Computed values

Q: What does r²SCAN+rVV10 give for BaSrAuBi (space group F-43m)?
A: The shear modulus is 18 GPa and the Young's modulus is 48 GPa.

Q: What does r²SCAN+rVV10 give for NaVMoO<sub>6</sub> (space group No. 8)?
A: The shear modulus is 38.2 GPa and the Young's modulus is 95.9 GPa.

Q: What does r²SCAN+rVV10 give for VSbO4 (space group P21/m)?
A: The shear modulus is 19 GPa.

Q: What does r²SCAN+rVV10 give for KYTi2Te6 (space group P-31m)?
A: The shear modulus is 11 GPa and the Young's modulus is 28 GPa.

Q: What does DFT (r2SCAN) give for EuMgGa (space group Pnma)?
A: The shear modulus is 24.4 GPa and the Young's modulus is 61 GPa.

Q: What does DFT (PBE) give for OsSi (osmium monosilicide) (space group No. 221)?
A: The shear modulus is 128 GPa and the Young's modulus is 336 GPa.

Q: What does r²SCAN+rVV10 give for TlPrHgTe<sub>3</sub> (space group No. 160)?
A: The shear modulus is 12 GPa and the Young's modulus is 32.4 GPa.

Task: estimate the DFT (r2SCAN) result for GdWB<sub>2</sub> (space group No. 62).
Answer: shear modulus 121 GPa and Young's modulus 300 GPa